[r2SCAN+rVV10] Sr₃Pt₂Sb₃ [Cmcm]: ΔEf = -1.06 eV/atom
[HSE06] NH₄VO₂(HPO₄) [Pca2₁]: theoretical bandgap = 3.95 eV
[r2SCAN] Sc3Mg2Ga4 [C2/m]: interband ε2 at 0.5 eV = 65, interband ε2 at 0.75 eV = 50, interband ε2 at 1 eV = 28, interband ε2 at 1.25 eV = 24, interband ε2 at 1.5 eV = 22, interband ε2 at 2 eV = 19
[r2SCAN] Pd₅AuTe [P4/mmm]: DOS at the Fermi level = 0.46 per eV per atom
[r2SCAN] MgMnRhCu [I4̄m2]: ΔEf = -0.30 eV/atom
[r2SCAN+rVV10] C₁₇H₁₄O₃S₂ [P1̄]: theoretical direct band gap = 3.04 eV
[HSE06] Mn2RhSe4 [Cm]: theoretical bandgap = 0.00 eV
[r2SCAN] VCr2 [I4/mmm]: magnitude of the Cr quadrupole coupling constant = 0.637 MHz, highest NQR transition frequency for Cr = 0.318 MHz
[r2SCAN+rVV10] C₁₈H₁₄O₂S₂ [P1̄]: theoretical direct band gap = 1.18 eV
[r2SCAN] Hf2ZrNi4Bi4 [I-42m]: zz component of the Hf electric-field-gradient tensor in its principal axis system = -0.92 ×10²¹ V/m², EFG asymmetry parameter η at the Hf site = 0.00, magnitude of the Hf quadrupole coupling constant = 74.9 MHz, highest NQR transition frequency for Hf = 16.1 MHz, zz component of the Zr electric-field-gradient tensor in its principal axis system = -1.45 ×10²¹ V/m², EFG asymmetry parameter η at the Zr site = 0.00
[r2SCAN+rVV10] BaTeS₂ [Imm2]: elastic constant C11 = 46.4 GPa, elastic constant C12 = 22.3 GPa, elastic constant C13 = 30.0 GPa, elastic constant C22 = 64.9 GPa, elastic constant C23 = 13.3 GPa, elastic constant C33 = 29.0 GPa
[r2SCAN] Y₄P₃Te [P6₃/mmc]: normalized first moment of the occupied Te 5p projected density of states about EF = -3.89 eV
[r2SCAN] Zr₂IrCu [P2₁/m]: optical reflectivity R at 450 nm = 47 %, optical reflectivity R at 550 nm = 50 %, optical reflectivity R at 633 nm = 54 %, optical reflectivity R at 650 nm = 54 %
[r2SCAN] CaCuGe2 [Cmcm]: orbital-resolved DOS at EF for Ca 3d (eV⁻¹ per Ca atom) = 0.23, orbital-resolved DOS at EF for Cu 3d (eV⁻¹ per Cu atom) = 0.11, orbital-resolved DOS at EF for Ge 4s (eV⁻¹ per Ge atom) = 0.042, orbital-resolved DOS at EF for Ge 4p (eV⁻¹ per Ge atom) = 0.29
[r2SCAN] Mg₈NiPt₂ [Immm]: unscreened free-carrier plasma energy ħω_p = 5.11 eV, minimum unscreened plasma energy over polarizations = 3.72 eV, lowest volume plasmon energy Ep = 12.51 eV, −ε′/ε″ (633 nm) = 0.66, solar absorptance αs (opaque) = 30 %, T_vis of a 10 nm film = 28 %
[r2SCAN] ZrRh₂Si₂ [I4/mmm] (remark: metallic, and in good metals electrons carry most of the heat): ratio of bulk modulus to shear modulus = 1.96, vl = 6.65 km s⁻¹, transverse elastic wave velocity vt = 3.67 km s⁻¹, average sound velocity = 4.09 km s⁻¹, Debye temperature = 491 K, κL,min = 1.3 W m-1 K-1
[r2SCAN] YCo₂Ge₄ [Pnma]: 4p orbital population per Ge atom (occupied states) = 2.7, normalized first moment of the occupied Ge 4p projected density of states about EF = -3.89 eV
[r2SCAN] InWO₄F [C2/m]: 5s orbital population per In atom (occupied states) = 0.4, DOS-weighted average of E − E_VBM over occupied In 5s states = -5.17 eV, 5p orbital population per In atom (occupied states) = 0.6, DOS-weighted average of E − E_VBM over occupied In 5p states = -3.43 eV, 5d orbital population per W atom (occupied states) = 3.2, DOS-weighted average of E − E_VBM over occupied W 5d states = -3.24 eV
[r2SCAN+rVV10] CdGaIBr₄ [C2/m]: DOS-weighted average of E − E_VBM over occupied I 5p states = -1.43 eV, 4p orbital population per Br atom (occupied states) = 5.4, DOS-weighted average of E − E_VBM over occupied Br 4p states = -1.98 eV
[r2SCAN] Ba4MnN4 [P-1]: density-of-states mass of conduction electrons = 1.7 mₑ, effective density of states for electrons at T = 300 K = 5.7e+19 cm⁻³, gap to the next-higher conduction band in the same spin channel = 0.07 eV, hole effective mass mh* = 2.7 mₑ, mh* (DOS) = 3.3 mₑ, hole effective density of states (Nv) at 300 K = 1.5e+20 cm⁻³
[r2SCAN] Ba5Ru2O10 [P63/mmc]: Bader partial charge averaged over Ba sites = 1.57 e, Bader partial charge averaged over Ru sites = 2.03 e, Bader partial charge averaged over O sites = -1.19 e
[r2SCAN] V4AuAlC2 [P-6m2]: compression modulus = 197 GPa
[r2SCAN] Li₃Sc₂AlS₆ [C2/m]: Bader partial charge averaged over Li sites = 0.91 e, Bader partial charge averaged over Sc sites = 1.88 e, Bader partial charge averaged over Al sites = 2.37 e, Bader partial charge averaged over S sites = -1.47 e
[r2SCAN+rVV10] In3Se [R-3m]: elastic constant C11 = 68.0 GPa, elastic constant C12 = 25.5 GPa, elastic constant C13 = 31.2 GPa, elastic constant C33 = 72.1 GPa, elastic constant C44 = 28.8 GPa, elastic constant C14 = 14.9 GPa